| crystal | space group | functional | result |
|---|---|---|---|
| NiCo3Pt | Cm, monoclinic | PET-OMat-S (machine-learned potential) | arithmetic mean of the Voigt and Reuss shear moduli 99.14 GPa; VRH Young's modulus 256.3 GPa; Poisson's ratio (Voigt–Reuss–Hill average) 0.293; polycrystalline P-wave velocity 5.348 km s⁻¹; S-wave velocity of the polycrystalline material 2.896 km s⁻¹; Debye temperature (elastic) 419.1 K |
| Pt2Cu3Al2 | R3m | PET-OMAD-S (machine-learned potential) | arithmetic mean of the Voigt and Reuss shear moduli 62.37 GPa; VRH Young's modulus 165.6 GPa; elastic constant C11 246.1 GPa; elastic constant C12 124.6 GPa; elastic constant C13 98.43 GPa; elastic constant C33 306.6 GPa |
| ZnMg4STe4 | P1, triclinic | SevenNet-l3i5 (machine-learned potential) | arithmetic mean of the Voigt and Reuss shear moduli 15.41 GPa; VRH Young's modulus 40.49 GPa; highest Γ-point phonon frequency of the simulation cell 286.5 cm^-1; Poisson's ratio (Voigt–Reuss–Hill average) 0.314; polycrystalline P-wave velocity 3.885 km s⁻¹; S-wave velocity of the polycrystalline material 2.023 km s⁻¹ |
| Al6InScN8 | C2/m, monoclinic | PET-MAD-S 1.6+D3(BJ) (machine-learned potential) | arithmetic mean of the Voigt and Reuss shear moduli 181.0 GPa; VRH Young's modulus 436.8 GPa; Poisson's ratio (Voigt–Reuss–Hill average) 0.207 |
| Au2KRbS2 | Amm2, orthorhombic | SevenNet-0 (machine-learned potential) | arithmetic mean of the Voigt and Reuss shear moduli 3.36 GPa; VRH Young's modulus 8.99 GPa; Poisson's ratio (Voigt–Reuss–Hill average) 0.340 |
| NiCoRu2 | P-6m2, hexagonal | PET-OMat-S (machine-learned potential) | arithmetic mean of the Voigt and Reuss shear moduli 114.2 GPa; VRH Young's modulus 294.5 GPa; elastic constant C11 394.4 GPa; elastic constant C12 157.6 GPa; elastic constant C13 143.5 GPa; elastic constant C33 421.3 GPa |
| Au4Pd3TiSc | Cm, monoclinic | PET-MAD-S 1.6 (machine-learned potential) | arithmetic mean of the Voigt and Reuss shear moduli 45.23 GPa; VRH Young's modulus 121.8 GPa; highest Γ-point phonon frequency of the simulation cell 217.1 cm^-1; alloy formation enthalpy from the C2/m parent compounds Sc2Pd3Au4 and Ti2Pd3Au4 0.697 meV per atom; Poisson's ratio (Voigt–Reuss–Hill average) 0.346; polycrystalline P-wave velocity 3.783 km s⁻¹ |
| Y2S2Te | Immm | r2SCAN meta-GGA | arithmetic mean of the Voigt and Reuss shear moduli 24.93 GPa; VRH Young's modulus 64.31 GPa; Poisson's ratio (Voigt–Reuss–Hill average) 0.290; polycrystalline P-wave velocity 4.559 km s⁻¹; S-wave velocity of the polycrystalline material 2.479 km s⁻¹; Debye temperature (elastic) 264.2 K |
| Bi5SbS4Te5 | P3m1 | PET-OMat-S+D3(BJ) (machine-learned potential) | arithmetic mean of the Voigt and Reuss shear moduli 18.13 GPa; VRH Young's modulus 47.02 GPa; elastic constant C11 71.68 GPa; elastic constant C12 27.83 GPa; elastic constant C13 27.48 GPa; elastic constant C33 46.32 GPa |
| Ti2CPb | C2/m, monoclinic | PET-MAD-S 1.6 (machine-learned potential) | arithmetic mean of the Voigt and Reuss shear moduli 74.45 GPa; VRH Young's modulus 185.3 GPa; Poisson's ratio (Voigt–Reuss–Hill average) 0.244; polycrystalline P-wave velocity 5.149 km s⁻¹; S-wave velocity of the polycrystalline material 2.994 km s⁻¹; Debye temperature (elastic) 394.6 K |
| Ca12SnSi3O4 | Im-3m | MACE-MPA-0 (machine-learned potential) | arithmetic mean of the Voigt and Reuss shear moduli 37.98 GPa; VRH Young's modulus 92.76 GPa; highest Γ-point phonon frequency of the simulation cell 343.4 cm^-1; Poisson's ratio (Voigt–Reuss–Hill average) 0.221; polycrystalline P-wave velocity 6.138 km s⁻¹; S-wave velocity of the polycrystalline material 3.673 km s⁻¹ |
| Sn2BiSbS5 | Cm | PET-OMAD-S+D3(BJ) (machine-learned potential) | arithmetic mean of the Voigt and Reuss shear moduli 19.70 GPa; VRH Young's modulus 52.12 GPa; highest Γ-point phonon frequency of the simulation cell 246.4 cm^-1; Poisson's ratio (Voigt–Reuss–Hill average) 0.323; polycrystalline P-wave velocity 3.665 km s⁻¹; S-wave velocity of the polycrystalline material 1.875 km s⁻¹ |